Simulation summary

We ran HSE06 on r²SCAN geometries on InSb (F-43m) with Be on 6.25% of the In sites (9.0×10²⁰ cm⁻³) (periodic array of neutral dopants, at the undoped r2SCAN+rVV10 lattice, no spin-orbit coupling) (remark: not checked against measurements) and found that its band velocity relative to the undoped band's (corrected for the array's band folding, at the Fermi surface) is 0.98, its spectral weight kept by the unfolded band (at the Fermi surface) is 97 %, its share of the band on Be (at the Fermi surface) is 0.8 % and its share of the band on the replaced atom before doping (at the Fermi surface) is 1.3 %.

We ran LAK on r²SCAN+rVV10 geometries on 2H-MoTe₂ (P63/mmc) substitutionally doped with fluorine to 2.6×10²⁰ cm⁻³ (1% of the tellurium sites) (bulk layered crystal, periodic array of neutral dopants, at the undoped r2SCAN+rVV10 lattice, site symmetry m, no spin-orbit coupling) (remark: not checked against measurements; another form is close in energy, and other methods may prefer it) and found that its band velocity relative to the undoped band's (corrected for the array's band folding, conduction band, at the level that one electron per dopant would reach) is 0.96, its spectral weight kept by the unfolded band (conduction band, at the level that one electron per dopant would reach) is 96 %, its share of the band on F (conduction band, at the level that one electron per dopant would reach) is 0.1 % and its share of the band on the replaced atom before doping (conduction band, at the level that one electron per dopant would reach) is 0.2 %.